Computed values

compound  symmetry  system  functional  remark  calculated VBM–CBM gap [eV]  measured
C6H12Cl2HgN4Se3  P-1, No. 2  -  DD-r2SCANH  -  4.55  -
Th2NAsO  P3m1  -  PBEsol  -  0.79  -
FePb2SbO6  Fm-3m, No. 225  -  MS1  not the ground state; doubtful: the cell isn't fully relaxed  0.86  -
W  Fd-3m, No. 227  +2.25% biaxial strain in the (001) plane, other dimensions held  WC  -  0.00  unstrained W (phase not stated): band gap = 0 eV (a metal, no gap)